Computed values

| Crystal | Symmetry | Case | Functional | Computed paramagnetic-phase band gap from dynamical mean-field theory [eV] | Ratio of the DMFT effective mass to the band mass | Coefficient of the T-linear electronic heat capacity per formula unit in DMFT [mJ/(mol K²)] | Maximum persistent local moment μ<sub>loc</sub> (one Cartesian component, paramagnetic DMFT) [μB] | Largest unscreened (instantaneous) local moment along one axis within DMFT [μB] |
|---|---|---|---|---|---|---|---|---|
| Ni4Pd | R-3m | double counting: fixed, bands: pbesol, kelvin: 600 | PBEsol+DMFT at 600 K with a fixed double counting, paramagnetic | 0.0 | 2.16 | 102.4 | 0.39 | 1.05 |